Simulation summary

According to rev-vdW-DF2, solid V(C8H11)2 (C8H11 has SMILES CC1(C)C=C[CH-]C=C1) (molecular crystal, space group P21/c, 4 formula units per primitive cell) has a mean V–C bond distance of 2.194 Å, a closest approach of hydrogen atoms in different molecules of 2.17 Å, a closest approach of carbon atoms in different molecules of 3.31 Å and a closest approach of carbon and hydrogen atoms in different molecules of 2.86 Å.